First-principles data

Calculations on Pt3Sc3Li2 (P63/mcm) with r²SCAN yield a formation energy of -1.0 eV/atom.